## otherwise unpassivated Si(001)-2×1 surface, band of the bend of SiH bonded to Ge and two Si (2 modes per cell) at the reacting site after the step SiH2* → SiH* + H* (bridging neighbouring atoms of two dimers in one row (Ge and Ge)), in-plane cell area of 2.4 nm²
rev-vdW-DF2 results
remark: the product may have lower forms
harmonic wavenumber (intensity-weighted mean): 596 cm-1

## amorphous SiO2 with 4.1 OH/nm², band of the symmetric Si-O stretch of OH bonded to Si (mixed with the Si-O stretch of OH bonded to Si; bend of OH bonded to Si; one mode per cell) at the reacting site before the step O-H* + SiMe3Cl → O-SiMe3* + HCl, in-plane cell area of 1.5 nm²
r2SCAN+rVV10 results
remark: such values missed their lab check in r2SCAN+rVV10; one small patch, and a learned potential made the glass
harmonic wavenumber: 967 cm-1

## β-Si3N4(0001) with 6.0 NH2 and 6.0 NH per nm², band of the Si-N stretch of NH2 bonded to Si (mixed with the motion of the slab's own bonds; one mode per cell) at the reacting site before the step N-H* + SiHCl3 → N-SiHCl2* + HCl, 1.5 nm² cell
rev-vdW-DF2 results
remark: such values missed their lab check in r2SCAN+rVV10
harmonic wavenumber: 815 cm-1